Calculations on gaseous Si(vinyl)F3 (name: trifluoro(vinyl)silane) with ωB97M-V//ωB97X-D3(BJ) (remark: not checked against measurements) yield a vertical ionization energy of 11.29 eV and an ionization energy (adiabatic) of 10.56 eV.
Calculations on gaseous Hf(OEt)2 (name: diethoxohafnium) with B2GP-PLYP-D3(BJ)//ωB97X-D3(BJ) (remark: not checked against measurements) yield a vertical ionization energy of 6.37 eV, an ionization energy (adiabatic) of 6.04 eV, an EA_ad of 0.09 eV and an anion VDE of 0.32 eV.